Crystal	Case	Theory	Remark	avg. NN bond length at the Cl atom [angstrom]	Displacement Δr of Cl relative to the host lattice site [angstrom]	Average nearest-neighbor distance of the replaced atom in the undoped crystal [angstrom]
Cl-substituted 2H-MoS2 (P63/mmc, 6.25% of the S sublattice, 2.3×10²¹ dopants/cm³)	bulk layered host, neutral dopants in periodic supercell geometry, lattice parameters held at undoped r2SCAN+rVV10 values, site sym. 3m	r2SCAN+rVV10	not checked against measurements; another form is close in energy, and other methods may prefer it	2.526	0.13	2.405